DFT results

We ran HSE06 ΔSCF on r2SCAN+rVV10 geometries on a surface O atom (bonded to 3 Al; accepting an H bond from O; 2.9 Å below the adsorbate-free surface's top heavy atom) beside intact adsorbed SiH2Cl2 on amorphous Al2O3 with 7.2 OH per nm² (coverage 0.90 per nm²) (remark: its lab check passed, but had no case like this; one small patch, and a learned potential made the glass; the surface is metastable, as it has a lower form; a bond of the surface opens) and found that its EB(O 1s) (adsorbate-free surface E_vac = 0, calibrated to one experimental line) is 536.01 eV and its EB(O 1s) − EB(substrate O 1s) is 0.02 eV.

When the gas-phase dissociation BMe(NMe2)2 → B(NMe2)2 + CH3 is calculated with PBE0-D3(BJ)//ωB97X-D3(BJ) (remark: not checked against measurements), the bond dissociation energy at 0 K is 4.13 eV.

When Ca:ZrO2 in the antipolar Pbca phase, 3.12 cation% Ca, with compensating V_O on 1.56% of O sites (stress-free, one quasi-random Zr31CaO63 cell) is calculated with DFT-PBEsol (remark: not checked against measurements), the smallest pseudocubic lattice constant is 5.026 Å, the intermediate pseudocubic lattice parameter is 5.093 Å and the long-axis lattice parameter of the pseudocubic cell is 5.252 Å.

When a coherent epitaxial Ta layer on the clean TiN(111) surface with Ti as the outermost substrate layer is calculated with rev-vdW-DF2 (remark: the same calculation in r2SCAN+rVV10 missed its lab check on wetting; the slab's magnetism may be an artefact), the film growth energy per atom for ML 1 with unstrained bulk metal as the reference (negative sign = wetting) is 0.24 eV, the energy per atom to add ML 2, referenced to strain-free bulk metal is 0.02 eV, the energy per atom to add ML 3, referenced to strain-free bulk metal is 0.11 eV, the γ(1 ML/substrate) − γ(bare substrate), with μ_metal = E_bulk is 0.50 J/m2 and the Eb(1 ML) = (E_slab + N E_atom − EML/slab)/N is 8.01 eV.

When cyclo[CCH(O)CCHCHCH]* on Mo(111) is calculated with rev-vdW-DF2, the adsorbate net charge from Bader charge analysis is -2.03 e, the ΔΦ_ads at an area of 1.2 nm² per adsorbate is -0.20 eV and the harmonic ν_max of the adsorbate is 3095 cm^-1.

When N on O's site next to interstitial H in monoclinic ZrO2 (P21/c) (in its lowest form at each charge) is calculated with DFT-HSE06 (remark: the pair may not be bound; its two charges lie on unlike sites or axes; it may have changed its form; not checked against measurements), the ε(0/-2) − E_VBM at -2% biaxial (001) strain is 4.611 eV.

When a surface Zn atom (bonded to 3 O, and to Cl of the adsorbate; 1.7 Å below the adsorbate-free surface's top heavy atom) beside intact adsorbed GaCl3 on clean a-InGaZnO4 slab (coverage 0.86 per nm²) is calculated with HSE06 ΔSCF on r2SCAN+rVV10 geometries (remark: its lab check passed, but had no case like this; one small patch, and a learned potential made the glass; partly dissociated, with a bond stretched by over 18%; its calibration, in a metal, may not carry over), the EB(Zn 2p3/2) (adsorbate-free surface E_vac = 0, calibrated to one experimental line) is 1027.70 eV.

When CHCC adsorbed on Mo/Si-terminated tetragonal MoSi2(110) is calculated with r2SCAN+rVV10//rev-vdW-DF2 (remark: the same calculation in rev-vdW-DF2 missed its lab check), the ΔEf [CH4(g)/H2(g) reference] is 4.74 eV.